{"compound": "corundum (alumina)", "system": "La–Y complex (LaAl–YAl), charge +1, spin 1/2, about C1 symmetry, nucleus: Al with 6 O at 1.79 to 2.01 Å, 1.97 Å from the atom with the most spin", "method": "HSE", "remark": "the isotropic part lacks core polarization", "isotropic hyperfine parameter a for ²⁷Al [MHz]": -14.5, "axial part b of the aluminum-27 hyperfine interaction (A∥ = A_iso + 2b) [MHz]": 0.55}
{"compound": "wurtzite AlN", "space_group": "P63mc", "system": "Be on Al's site next to Mg on Al's site, charge 0, spin 1, about C1 symmetry, nucleus: Al with 4 N at 1.87 to 1.90 Å, 1.88 Å from the atom with the most spin", "method": "DD-PBE0 on HSE06 geometries", "remark": "the isotropic part lacks core polarization", "isotropic hyperfine parameter a for ²⁷Al [MHz]": -13.9, "axial part b of the aluminum-27 hyperfine interaction (A∥ = A_iso + 2b) [MHz]": 0.55}